amorphous Si₃N₄ with 4.3×10¹⁴ cm⁻² NH₂ and 4.3×10¹⁴ cm⁻² NH, reaction N-H* + HfCl4 → N-HfCl3* + HCl at a full inhibitor layer of methanesulfonic acid (bound by MeSO3H + NH2* → CH3SO3* + NH3; 3.4 per nm²), less one molecule per cell,, 1.16 nm² supercell, gas pressure 10 Pa by transition-state theory on ωB97M-V//r2SCAN+rVV10 (remark: not checked against measurements; its edge-sharing tetrahedra may be unusually reactive; one patch of a glass that a learned potential made; the slab has a lower form; with estimated vibrations) -> Arrhenius activation energy for desorption of the gaseous product at 250 °C 0.39 eV, log10 of the first-order rate constant for desorption of the gaseous product in s⁻¹ at 250 °C 12.0
non-crystalline SiO₂ with 4.1 surface OH groups per square nanometer, reaction O-H* + Hf(NMe2)4 → O-Hf(NMe2)3* + HNMe2 (Hf(NMe2)4 = tetrakis(dimethylamido)hafnium) at a full inhibitor layer of 1,3-diisopropylimidazol-2-ylidene (bound by IiPr + H* → C9H17N2*; 0.7 per nm²), 1.45 nm² supercell, gas pressure 10 Pa by transition-state theory on r2SCAN+rVV10 (remark: not checked against measurements; one patch of a glass that a learned potential made; the slab has a lower form; with estimated vibrations) -> Arrhenius activation energy for desorption of the gaseous product at 250 °C 0.50 eV, log10 of the pre-exponential factor for product desorption in s⁻¹ at 250 °C 16.8, log10 of the first-order rate constant for desorption of the gaseous product in s⁻¹ at 250 °C 12.0
non-crystalline HfO₂ with 6.7 surface OH groups per square nanometer, reaction O-H* + HfI4 → O-HfI3* + HI, 1.19 nm² supercell, gas pressure 10 Pa by transition-state theory on rev-vdW-DF2//r2SCAN+rVV10 (remark: not checked against measurements; one patch of a glass that a learned potential made; with estimated vibrations) -> Arrhenius activation energy for desorption of the gaseous product at 250 °C 0.42 eV, log10 of the first-order rate constant for desorption of the gaseous product in s⁻¹ at 250 °C 11.5
TiN(111) covered by a complete O layer continuing the N sublattice, with H on one third of the O atoms, reaction O-H* + MoCl5 → O-MoCl4* + HCl at a full inhibitor layer of trimethoxy(propyl)silane (bound by Si(nPr)(OMe)3 + H* → SiC5H13O2* + CH4O; 1.8 per nm²), 1.62 nm² supercell, gas pressure 10 Pa by transition-state theory on r2SCAN+rVV10 (remark: not checked against measurements; each molecule is taken to wait as the bound ion; with estimated vibrations) -> Arrhenius activation energy for desorption of the gaseous product at 400 °C 0.28 eV, log10 of the pre-exponential factor for product desorption in s⁻¹ at 400 °C 14.6, log10 of the first-order rate constant for desorption of the gaseous product in s⁻¹ at 400 °C 12.5
Cu2O(100) with 5.6 bridging OH per nm² (a model of copper's native oxide), reaction O-H* + Si(nPr)(OMe)3 → O-Si(nPr)(OMe)2* + MeOH (Si(nPr)(OMe)3 = trimethoxy(propyl)silane), 1.43 nm² cell, gas at 10 Pa by transition-state theory on HSE06-D3(BJ)//r2SCAN+rVV10 (remark: not checked against measurements) -> Arrhenius activation energy for desorption of the gaseous product at 250 °C 0.43 eV, log10 of the first-order rate constant for desorption of the gaseous product in s⁻¹ at 250 °C 12.3
bare Cu(111), reaction C6H9* + H2O → hexyne + OH* at a full inhibitor layer of 3-hexyne (bound by hexyne → C6H9* + ½ H2; 2.7 per nm²), 1.48 nm² cell, gas at 10 Pa by transition-state theory on optB88-vdW//r2SCAN+rVV10 (remark: r2SCAN+rVV10 missed its lab check on layers' densities and losses) -> Arrhenius activation energy for desorption of the gaseous product at 250 °C 1.30 eV, log10 of the first-order rate constant for desorption of the gaseous product in s⁻¹ at 250 °C 7.0
hydroxylated monoclinic ZrO2(-111), with 4.5 bridging OH per nm², reaction C2H3O2* + H2 → AcOH + H* at a full inhibitor layer of acetic acid (bound by AcOH + OH* → C2H3O2* + H2O; 4.5 per nm²), 1.33 nm² cell, gas at 10 Pa by transition-state theory on ωB97M-V//r2SCAN+rVV10 (remark: r2SCAN+rVV10 missed its lab check on layers' densities and losses; with estimated vibrations) -> Arrhenius activation energy for desorption of the gaseous product at 250 °C 1.30 eV, log10 of the first-order rate constant for desorption of the gaseous product in s⁻¹ at 250 °C 5.2
non-crystalline Ta₂O₅ with 4.7 surface OH groups per square nanometer, reaction O-H* + Ru(EtCp)2 → O-Ru(EtCp)* + EtCpH (Ru(EtCp)2 = bis(ethylcyclopentadienyl)ruthenium) at a full inhibitor layer of butanethiol (bound by BuSH + OH* → C4H9S* + H2O; 3.1 per nm²), less one molecule per cell,, 1.27 nm² supercell, gas pressure 10 Pa by transition-state theory on ωB97M-V//r2SCAN+rVV10 (remark: not checked against measurements; one patch of a glass that a learned potential made; the slab has a lower form; with estimated vibrations) -> Arrhenius activation energy for desorption of the gaseous product at 250 °C 1.18 eV, log10 of the first-order rate constant for desorption of the gaseous product in s⁻¹ at 250 °C 8.3
non-crystalline Al₂O₃ with 7.2 surface OH groups per square nanometer, reaction C11H19O2* + H* → Hthd at a full inhibitor layer of 2,2,6,6-tetramethyl-3,5-heptanedione (enol) (bound by Hthd + OH* → C11H19O2* + H2O; 1.8 per nm²), supercell area of 1.11 nm² by transition-state theory on r2SCAN+rVV10 (remark: this method missed its lab check on layers' densities and losses; one patch of a glass that a learned potential made; the slab has a lower form) -> Arrhenius activation energy for desorption of the gaseous product at 250 °C 1.30 eV, log10 of the pre-exponential factor for product desorption in s⁻¹ at 250 °C 18.4, log10 of the first-order rate constant for desorption of the gaseous product in s⁻¹ at 250 °C 5.9
Si(100)-2×1:H, with a single H on every dimer atom, reaction Ru(tmm)(CO)3 → Ru(tmm)(CO)2* + CO (Ru(tmm)(CO)3 = tricarbonyl(trimethylenemethane)ruthenium), 1.18 nm² supercell, gas pressure 10 Pa by transition-state theory on HSE06-D3(BJ)//r2SCAN+rVV10 (remark: not checked against measurements; with estimated vibrations) -> Arrhenius activation energy for desorption of the gaseous product at 250 °C 0.16 eV, log10 of the first-order rate constant for desorption of the gaseous product in s⁻¹ at 250 °C 11.1
amorphous TiO2 with 4.1 OH per nm², reaction O-H* + HfCl4 → O-HfCl3* + HCl at a full inhibitor layer of butanethiol (bound by BuSH + OH* → C4H9S* + H2O; 2.7 per nm²), 1.46 nm² cell, gas at 10 Pa by transition-state theory on r2SCAN+rVV10 (remark: not checked against measurements; one patch of a glass that a learned potential made; with estimated vibrations) -> Arrhenius activation energy for desorption of the gaseous product at 250 °C 0.53 eV, log10 of the pre-exponential factor for product desorption in s⁻¹ at 250 °C 15.8, log10 of the first-order rate constant for desorption of the gaseous product in s⁻¹ at 250 °C 10.7
OH-covered wurtzite CoO(0001) (5.7 bridging OH/nm²) as a model for the native oxide on Co, reaction C6H6N* + H* → aniline at a full inhibitor layer of aniline (bound by aniline + OH* → C6H6N* + H2O; 3.6 per nm²), supercell area of 1.40 nm² by transition-state theory on HSE06-D3(BJ)//r2SCAN+rVV10 (remark: r2SCAN+rVV10 missed its lab check on layers' densities and losses; other bonds change too) -> Arrhenius activation energy for desorption of the gaseous product at 250 °C 1.47 eV, log10 of the first-order rate constant for desorption of the gaseous product in s⁻¹ at 250 °C 4.0